{"compound": "hexagonal Hf5Lu", "space_group": "P-62m, No. 189", "method": "r²SCAN", "mass per unit volume [g/cc]": 12.79, "E_hull (compound itself excluded from the hull) [meV per atom]": 18, "cohesive energy (E_coh) [eV/atom]": 6.01, "density of states at the Fermi level [per eV per atom]": 0.62}